Calculated properties

PBEsol gives UNiP₂ (P4/nmm) a D_calc of 9.733 g/cc, an avg. NN distance rNN of 2.502 Å, an a of 3.694 Å, a unit cell dimension c of 8.967 Å and an average distance from the Ni site to its 4 nearest neighbors of 2.301 Å.

r2SCAN predicts that Sr₄AuCd₃ (Pmm2) has a D_calc of 5.420 g/cc, an avg. NN distance rNN of 3.168 Å, an a of 4.548 Å, a cell length b of 4.885 Å, a unit cell dimension c of 12.20 Å and an average distance from the Cd site to its 2 nearest neighbors of 2.956 Å.

r2SCAN predicts that Hg₂Cd₃Se₄Te (Imm2) has a D_calc of 6.452 g/cc, an avg. NN distance rNN of 2.689 Å, an a of 4.425 Å, a cell length b of 4.427 Å, a unit cell dimension c of 31.06 Å and an average distance from the Cd site to its 4 nearest neighbors of 2.694 Å.

r2SCAN predicts that SnGe₁₂Pb₃ (Pm) has a D_calc of 6.253 g/cc, an avg. NN distance rNN of 2.517 Å, an a of 7.372 Å, a cell length b of 4.207 Å, a unit cell dimension c of 14.01 Å and a lattice parameter β (conventional cell) of 99.89 degrees.

In experiments on Al2O3 (α (corundum), R-3c), the density is 3.97 g/cm³ (298 K). r2SCAN predicts that Al2O3 (C2/m) has a D_calc of 3.748 g/cc, an avg. NN distance rNN of 1.802 Å, an a of 13.72 Å, a cell length b of 2.895 Å, a unit cell dimension c of 7.151 Å and a lattice parameter β (conventional cell) of 107.3 degrees.

r2SCAN gives C₁₂H₃₀I₄N₂ (C2/m) (at a pressure of 6 GPa) a D_calc of 2.826 g/cc, an avg. NN distance rNN of 1.239 Å, a distance from nitrogen to the closest atom in its first coordination shell of 1.476 Å, a maximum distance from N to its first-shell neighbors of 1.492 Å and a relative change in volume ΔV/V0 of -28.14 %.

HSE06 gives Li₈AgAuBr₆ (Immm) a D_calc of 4.226 g/cc, an avg. NN distance rNN of 2.712 Å, an a of 7.646 Å, a cell length b of 7.791 Å, a unit cell dimension c of 11.08 Å and an average distance from the Li site to its 6 nearest neighbors of 2.743 Å.

HSE06 predicts that NaLi₂Rh₃O₆ (R3̄) has a D_calc of 6.021 g/cc, an avg. NN distance rNN of 2.095 Å, an a of 5.218 Å, a unit cell dimension c of 15.49 Å and an average distance from the O site to its 6 nearest neighbors of 2.173 Å.